Simulation summary

crystal & system & functional & remark & result \\
\hline
glassy InGaZnO$_{4}$ & Ga atom (bonded to 5 O; to 4 O without the defect; 2.34 Å from the defect) at an O vacancy holding one H (charge +1; as H on metal; the missing O was bonded to 1 In, 2 Ga and 1 Zn; nearest metals Ga at 1.8 Å, Zn at 2.1 Å, In at 2.3 Å, Ga at 2.3 Å and Ga at 3.4 Å) & LAK on r2SCAN geometries & such values missed their lab check; a learned potential made the glass & ⁷¹Ga NMR quadrupolar coupling parameter C_Q 33.4 MHz \\
amorphous indium-gallium oxide (2:1 In:Ga) & Ga atom (bonded to 4 O; to 5 O without the defect; 2.36 Å from the defect) at an O vacancy (charge +2; the missing O was bonded to 1 In and 2 Ga; nearest metals Ga at 2.3 Å, Ga at 2.4 Å, In at 2.4 Å, Ga at 3.1 Å and Ga at 3.1 Å) & HSE06 on r2SCAN geometries & such values missed their lab check; a learned potential made the glass; the structure isn't a minimum in HSE06; includes a lasting rearrangement of the glass & ⁷¹Ga NMR quadrupolar coupling parameter C_Q 44.0 MHz \\
amorphous In-Ga-Zn-O (In:Ga:Zn = 1:3:6) & Ga atom (with a share of the trapped electrons; neighbours O at 1.89, 1.92 and 1.97 Å; nearest metal Ga at 2.41 Å; 1.69 Å from the defect) at an O vacancy holding one H (charge -1; as H on metal; the missing O was bonded to 1 In, 2 Ga and 1 Zn; nearest metals Ga at 1.7 Å, Ga at 1.7 Å, Zn at 1.9 Å, In at 2.6 Å and Ga at 3.2 Å) & HSE06 on r2SCAN geometries & such values missed their lab check; a learned potential made the glass; metals trap two of the electrons, and in HSE06 such forms are almost never as stable as charge +1 & ⁷¹Ga NMR quadrupolar coupling parameter C_Q -21.8 MHz; asymmetry η$_{Q}$ of the quadrupole coupling tensor 0.24 \\
amorphous indium-gallium oxide (1:5 In:Ga) & Ga atom (bonded to 4 O; 2.33 Å from the defect) at interstitial H (charge +1; as a hydroxyl; nearest metals Ga at 2.3 Å, Ga at 2.6 Å, Ga at 2.6 Å, Ga at 2.7 Å and Ga at 2.9 Å) & HSE06 on r2SCAN geometries & such values missed their lab check; a learned potential made the glass & ⁷¹Ga NMR quadrupolar coupling parameter C_Q 4.6 MHz \\
amorphous In-Ga-Zn-O (In:Ga:Zn = 1:2:1) & Ga atom (bonded to 4 O; 2.92 Å from the defect) at an O vacancy holding two H (charge 0; as two H on metals; the missing O was bonded to 1 In, 2 Ga and 1 Zn; nearest metals Zn at 1.9 Å, Ga at 2.0 Å, In at 2.2 Å, Ga at 3.0 Å and Ga at 3.2 Å) & r2SCAN & such values missed their lab check; a learned potential made the glass; includes a lasting rearrangement of the glass & ⁷¹Ga NMR quadrupolar coupling parameter C_Q 14.4 MHz; asymmetry η$_{Q}$ of the quadrupole coupling tensor 0.85 \\
glassy Ga$_{2}$O$_{3}$ & Ga atom (bonded to 5 O at 1.92 to 1.97 Å), no defects, quench #4 & LAK on r2SCAN geometries & such values missed their lab check; a learned potential made the glass & ⁷¹Ga NMR quadrupolar coupling parameter C_Q 16.3 MHz \\
amorphous In-Ga-Zn-O (In:Ga:Zn = 2:2:1) & Ga atom (bonded to 4 O at 1.81 to 1.88 Å) (the higher in coupling of 2 such), no defects, quench #6 & HSE06 on r2SCAN geometries & such values missed their lab check; a learned potential made the glass; the sign means little, as η is near 1 & ⁷¹Ga NMR quadrupolar coupling parameter C_Q 14.7 MHz \\
amorphous In-Ga-Zn-O (In:Ga:Zn = 4:1:1) & Ga atom (bonded to 5 O at 1.88 to 2.03 Å), no defects, quench #4 & LAK on r2SCAN geometries & such values missed their lab check; a learned potential made the glass; the sign means little, as η is near 1 & ⁷¹Ga NMR quadrupolar coupling parameter C_Q -18.7 MHz \\
amorphous gallium-zinc oxide (5:1 Ga:Zn) & Ga atom (bonded to 5 O; 2.55 Å from the defect) at interstitial H (charge -1; as a hydroxyl; nearest metals Ga at 2.4 Å, Ga at 2.6 Å, Ga at 2.6 Å, Ga at 2.8 Å and Zn at 2.8 Å) & HSE06 on r2SCAN geometries & such values missed their lab check; a learned potential made the glass; it may ionize in a larger cell; metals trap two of the electrons, and in HSE06 such forms are almost never as stable as charge +1; includes a lasting rearrangement of the glass & ⁷¹Ga NMR quadrupolar coupling parameter C_Q 12.4 MHz \\
amorphous In-Ga-Zn-O (In:Ga:Zn = 1:1:4) & Ga atom (neighbours O at 1.80, 1.82 and 1.84 Å; H at 1.71 Å; nearest metal Zn at 2.89 Å; 1.71 Å from the defect) at an O vacancy holding one H (charge +1; as H on metal; the missing O was bonded to 1 Ga and 2 Zn; nearest metals Zn at 1.9 Å, Ga at 1.9 Å, Zn at 2.3 Å, Zn at 3.5 Å and In at 3.6 Å) & LAK on r2SCAN geometries & such values missed their lab check; a learned potential made the glass & ⁷¹Ga NMR quadrupolar coupling parameter C_Q -17.1 MHz; asymmetry η$_{Q}$ of the quadrupole coupling tensor 0.78 \\
amorphous In-Ga-Zn oxide (In:Ga:Zn = 1:4:1) & Ga atom (bonded to 5 O; 3.32 Å from the defect) at interstitial H (charge -1; as a hydroxyl; nearest metals Ga at 2.4 Å, Ga at 2.4 Å, Ga at 2.4 Å, Ga at 2.5 Å and Ga at 2.8 Å) & r2SCAN & such values missed their lab check; a learned potential made the glass; it may ionize in a larger cell; metals trap two of the electrons, and in HSE06 such forms are almost never as stable as charge +1 & ⁷¹Ga NMR quadrupolar coupling parameter C_Q 16.2 MHz; asymmetry η$_{Q}$ of the quadrupole coupling tensor 0.26 \\
amorphous indium-gallium oxide (1:1 In:Ga) & Ga atom (bonded to 5 O at 1.85 to 2.18 Å), no defects, quench #2 & LAK on r2SCAN geometries & such values missed their lab check; a learned potential made the glass; the sign means little, as η is near 1 & ⁷¹Ga NMR quadrupolar coupling parameter C_Q -21.7 MHz \\